Simulation summary

Crystal; Symmetry; Case; Method; Substitution energy [eV]
TaMo; Cmmm; W substituting for Ta, 1 in 16; PET-OMat-S (machine-learned potential); -0.04
ordered Ge1.5Si1.5N4; Pm; substitutional Ga on the Ge site (site 3 of 3), 1/6 substitution; GGA-PBEsol; 1.08